{"compound": "threefold-coordinated Si atom bonded to one Ge, one O and one Si near the interface of SiO2 with Si0.5Ge0.5(001) pseudomorphically strained to Si", "system": "0.7 Å into the Si0.5Ge0.5 from interface 2, total charge +1, reaction: among the atoms of Si-H + H on an anion, a step that breaks O-H and forms H-H", "method": "HISS", "remark": "one path at one site in one model; the H2 is bound to the site; the same calculation in HSE06 missed its lab check", "energy of the reaction's starting state measured from an isolated uncharged dangling bond, H2 in vacuum and a hole at the Si0.5Ge0.5 valence-band top [eV]": 0.10, "final-state energy minus the summed energies of the lone neutral dangling bond, gas-phase H2 and a hole at the Si0.5Ge0.5 valence band edge [eV]": 0.29}